orthorhombic TaCoTe₅ (#63) by rVV10 → volume per atom 27 Å³/atom
Mg2C3 (Pnnm), +2% biaxial strain in the (001) plane by DFT-PBEsol → effective mass of electrons 0.46 mₑ
L12 VPd₃, +1% biaxial strain in the (001) plane, other dimensions held by DFT-PBEsol → net spin moment 0.3 μ_B/atom
FeSnPb (Ima2), spins alternating (001) planes by HISS → computed Eg 0.0 eV
SrIr2In9 (P6/mmm), -2.4% biaxial strain in the (11-20) plane by SG4 → computed Eg 0.0 eV
orthorhombic ordered Ru₂Si₀.₅Ge₀.₅ (#26) by DFT (LDA) (remark: doubtful: it includes the strain energy of another functional's geometry) → ΔEf -0.2 eV/atom
Mg3Cd2ZnO6 (P3m1) by MACE-MPA-0+D3(BJ) (machine-learned potential) → lowest zone-centre optic mode frequency (negative when imaginary) 29.00 cm^-1
Au8In (I4/mmm), -2.25% uniaxial strain along [110] by PET-OMat-S (machine-learned potential) → volume per atom 18 Å³/atom